Calculated properties

Q: What does r2SCAN ΔSCF on r2SCAN+rVV10 geometries give for a C atom (bonded to H, O and 2 C) of intact adsorbed iPrOH on HfO2(001) (monoclinic, aminated, 3.8 bridging NH2 + 3.8 bridging OH per nm²) (areal coverage of 0.95 per square nanometer) (remark: its lab check passed, but had no case like this; the surface is metastable, as it has a lower form)?
A: The C 1s binding energy (referenced to the vacuum level of the adsorbate-free surface, calibrated to one measured line) is 291.75 eV.

Q: What does PBEsol ΔSCF on r2SCAN+rVV10 geometries give for a C atom (in C7H9MgO3; bonded to O and 3 C) of the adsorbed product of the step O-Mg(EtCp)* + O3 → O-Mg(EtCpO3)* (earlier: Mg(EtCp)2 binds at O-H and loses EtCp as EtCpH) on low-cristobalite SiO2 (101) facet terminated by single silanols at 4.9/nm² (areal coverage of 0.61 per square nanometer) (remark: its lab check passed, but had no case like this; the product may have lower forms)?
A: The C 1s binding energy (referenced to the vacuum level of the adsorbate-free surface, calibrated to one measured line) is 291.34 eV.

Q: What does PBEsol ΔSCF on r2SCAN+rVV10 geometries give for a C atom (in C5H7O2; bonded to H and 2 C) of reacted acetylacetone (enol) (split into C5H7O2 (on Al) and H (on O)) on clean α-Al2O3(1-102) surface (areal coverage of 0.82 per square nanometer) (remark: other products may be lower)?
A: The C 1s binding energy (referenced to the vacuum level of the adsorbate-free surface, calibrated to one measured line) is 289.66 eV.

Task: estimate the r2SCAN ΔSCF on r2SCAN+rVV10 geometries result for a C atom (in a molecule with no bond to the surface; bonded to 3 H and N; one of 4 alike) of intact adsorbed W(NtBu)2(NMe2)2 on β-Si3N4(0001) with 6.0 NH2 and 6.0 NH per nm² (coverage 0.67 per nm²) (remark: its lab check passed, but had no case like this).
Answer: C 1s binding energy (referenced to the vacuum level of the adsorbate-free surface, calibrated to one measured line) 289.96 eV